DFT results

Formula	Symmetry	Functional	Result	experiment
trigonal AgYTe2	#156	r²SCAN	density 5.88 g/cm^3; energy above the lowest-energy combination of other phases 18 meV per atom; cohesive energy per atom 3.96 eV/atom	density 6.6 g/cm³ (trigonal, CuScS2 type, X-ray)
tetragonal Ti3Mo2Si3C	#123	r²SCAN	density 5.77 g/cm^3; energy above the lowest-energy combination of other phases 412 meV per atom; cohesive energy per atom 5.56 eV/atom; density of states at the Fermi level 0.63 per eV per atom	-
hexagonal LiBaP	#194	r²SCAN	density 3.78 g/cm^3; energy above the lowest-energy combination of other phases -40 meV per atom; cohesive energy per atom 3.44 eV/atom	-
CdIn2Sn2	P-3m1	r2SCAN+rVV10	density 7.55 g/cm^3; energy above the lowest-energy combination of other phases 92 meV per atom; cohesive energy per atom 2.62 eV/atom; density of states at the Fermi level 0.41 per eV per atom	-
rhombohedral lithium cyanate	#160	r2SCAN+rVV10	density 1.93 g/cm^3; energy above the lowest-energy combination of other phases 99 meV per atom; cohesive energy per atom 5.34 eV/atom	-
NaBe4P3	P-3m1	r2SCAN+rVV10	density 2.15 g/cm^3; energy above the lowest-energy combination of other phases 82 meV per atom; cohesive energy per atom 3.78 eV/atom	-
LiCuP	P4/nmm	GGA-PBEsol	density 4.12 g/cm^3; density of states at the Fermi level 0.34 per eV per atom	-
Li2MgTeBr2	Cmc21	r2SCAN+rVV10	density 3.23 g/cm^3; energy above the lowest-energy combination of other phases 54 meV per atom; cohesive energy per atom 3.20 eV/atom	-